Li2MoSiN4 (I-4) / DFT (r2SCAN) / computed band gap: 2.3 eV
ordered RbGa0.5Al0.5Sn2 (Cc, #9) / DFT (r2SCAN) / computed band gap: 0.5 eV
Al11Cu5Li16 (F-43m, #216) / DFT (r2SCAN) / computed band gap: 0.0 eV
Hf5Sc2N7 (I4/mmm, #139) / DFT (r2SCAN) / computed band gap: 0.0 eV
CrSrF5 (C2/c, #15) / r2SCAN+U / computed band gap: 3.3 eV
CrSc2LaTe6 (Cmc21, #36) / hybrid DFT (HSE06) / computed band gap: 1.0 eV
ordered In0.875Al0.125P (F-43m, #216) / G0W0 with spin-orbit coupling / computed band gap: 1.7 eV
Sr3Sn2O7 (Cmc21) / hybrid DFT (HSE06) / computed band gap: 4.1 eV